Tl2SrMnCl6 [R-3, No. 148] | r2SCAN+U+rVV10 | mean Bader basin volume V_Bader of Tl: 33.0 Å³ | mean Bader basin volume V_Bader of Sr: 18.4 Å³ | mean Bader basin volume V_Bader of Mn: 11.1 Å³ | mean Bader basin volume V_Bader of Cl: 31.6 Å³
BaCaSi [Pnma, No. 62] | r2SCAN meta-GGA | mean Bader basin volume V_Bader of Ba: 32.0 Å³ | mean Bader basin volume V_Bader of Ca: 16.6 Å³ | mean Bader basin volume V_Bader of Si: 50.6 Å³